Simulation summary

trigonal TiFeOsSi (space group P3m1), temperature: 300 by Boltzmann equation in PBEsol -> average phonon thermal conductivity at 300 K from Boltzmann transport with the PBEsol functional 13.22 W/mK
rhombohedral NaIrS2 (space group R-3m), temperature: 300 by Boltzmann equation in PBEsol -> average phonon thermal conductivity at 300 K from Boltzmann transport with the PBEsol functional 10.45 W/mK, smallest eigenvalue of κ_lat (PBEsol, phonon BTE, T = 300 K) 1.76 W/mK, lattice thermal conductivity anisotropy κ_max/κ_min at 300 K (PBEsol, BTE) 8.42, average phonon linewidth-to-frequency ratio at 300 K from the Boltzmann transport equation with PBEsol 2.0 %, relative contribution of phonon coherences to the lattice thermal conductivity at 300 K (BTE, PBEsol) 1 %
RbIrSeS (space group P3m1), temperature: 300 by Boltzmann equation in PBEsol -> average phonon thermal conductivity at 300 K from Boltzmann transport with the PBEsol functional 9.98 W/mK
rhombohedral ThNF (space group R-3m), temperature: 300 by Boltzmann equation in PBEsol -> average phonon thermal conductivity at 300 K from Boltzmann transport with the PBEsol functional 8.71 W/mK
monoclinic Ca2AlTaO6 (space group P21/c), temperature: 300, grain: 20 by Boltzmann equation in PBEsol -> average phonon thermal conductivity at 300 K from Boltzmann transport with the PBEsol functional 6.12 W/mK, smallest eigenvalue of κ_lat (PBEsol, phonon BTE, T = 300 K) 5.76 W/mK, lattice thermal conductivity anisotropy κ_max/κ_min at 300 K (PBEsol, BTE) 1.13, average phonon linewidth-to-frequency ratio at 300 K from the Boltzmann transport equation with PBEsol 1.9 %, relative contribution of phonon coherences to the lattice thermal conductivity at 300 K (BTE, PBEsol) 10 %, PBEsol mean LTC in 20 nm grains at 300 K from Boltzmann transport theory 3.03 W/mK
orthorhombic Zn2VN3 (space group Cmc21), temperature: 300 by Boltzmann equation in PBEsol -> average phonon thermal conductivity at 300 K from Boltzmann transport with the PBEsol functional 25.91 W/mK
monoclinic CsCo2NbSe6 (space group C2), temperature: 300 by Boltzmann equation in PBEsol -> average phonon thermal conductivity at 300 K from Boltzmann transport with the PBEsol functional 1.16 W/mK, smallest eigenvalue of κ_lat (PBEsol, phonon BTE, T = 300 K) 0.36 W/mK, lattice thermal conductivity anisotropy κ_max/κ_min at 300 K (PBEsol, BTE) 4.74, average phonon linewidth-to-frequency ratio at 300 K from the Boltzmann transport equation with PBEsol 2.4 %, relative contribution of phonon coherences to the lattice thermal conductivity at 300 K (BTE, PBEsol) 8 %
orthorhombic La4O4Se3 (space group Amm2), temperature: 300 by Boltzmann equation in PBEsol -> average phonon thermal conductivity at 300 K from Boltzmann transport with the PBEsol functional 4.41 W/mK
tetragonal ThNCl (space group P4/nmm), temperature: 300 by Boltzmann equation in PBEsol -> average phonon thermal conductivity at 300 K from Boltzmann transport with the PBEsol functional 7.88 W/mK
monoclinic BaLu2F8 (space group C2/m) by Boltzmann equation in PBEsol -> average phonon thermal conductivity at 300 K from Boltzmann transport with the PBEsol functional 2.67 W/mK
rhombohedral InF3 (space group R-3c), temperature: 300 by Boltzmann equation in PBEsol -> average phonon thermal conductivity at 300 K from Boltzmann transport with the PBEsol functional 3.83 W/mK
trigonal KRhSeS (space group P3m1), temperature: 300 by Boltzmann equation in PBEsol -> average phonon thermal conductivity at 300 K from Boltzmann transport with the PBEsol functional 8.49 W/mK
hexagonal NaRhO2 (space group P63/mmc), temperature: 300 by Boltzmann equation in PBEsol -> average phonon thermal conductivity at 300 K from Boltzmann transport with the PBEsol functional 29.74 W/mK
rhombohedral KRhO2 (space group R-3m), temperature: 300 by Boltzmann equation in PBEsol -> average phonon thermal conductivity at 300 K from Boltzmann transport with the PBEsol functional 33.43 W/mK
hexagonal Sr2UN3Br (space group P-6m2), temperature: 300 by Boltzmann equation in PBEsol -> average phonon thermal conductivity at 300 K from Boltzmann transport with the PBEsol functional 4.57 W/mK, smallest eigenvalue of κ_lat (PBEsol, phonon BTE, T = 300 K) 1.81 W/mK, lattice thermal conductivity anisotropy κ_max/κ_min at 300 K (PBEsol, BTE) 3.28, average phonon linewidth-to-frequency ratio at 300 K from the Boltzmann transport equation with PBEsol 1.8 %, relative contribution of phonon coherences to the lattice thermal conductivity at 300 K (BTE, PBEsol) 2 %
tetragonal La4O4TeSe (space group P4/mmm), temperature: 300 by Boltzmann equation in PBEsol -> average phonon thermal conductivity at 300 K from Boltzmann transport with the PBEsol functional 6.34 W/mK